With rev-vdW-DF2, we obtain for the reaction Ru(dmpd)2* + H* → Ru(dmpd)* + Hdmpd* on Ru(0001) precovered with 5.0 H per nm² (1.59 nm² cell, Hdmpd: 2,4-dimethyl-1,3-pentadiene, dmpd: 2,4-dimethylpentadienyl) (remark: this method missed its lab check on clean surfaces' barriers; the search may have missed a lower arrangement of the layer; the barrier may be too low, as DFT didn't follow the whole path; DFT didn't follow the whole path) an E_act vs. separately adsorbed reactants of 0.90 eV. Calculations on MoO₂(CH₃)Br* + H* -> MoO₂Br* + CH₄* on Mo (321) with r2SCAN+rVV10//rev-vdW-DF2 (remark: the same calculation in rev-vdW-DF2 missed its lab check; only an estimate, as no saddle converged) yield an E_act vs. separately adsorbed reactants of 1.41 eV.